First-principles data

r2SCAN run on RbNbO(SO4)2 (Pnma), P on S's site finished: room-temperature linewidth of the acceptor emission band = 0.80 eV
r2SCAN run on InRhV2O8 (Pmma), nitrogen dopant on an oxygen site (N_{O}) finished: room-temperature linewidth of the acceptor emission band = 0.41 eV, Huang-Rhys factor of the defect = 5.1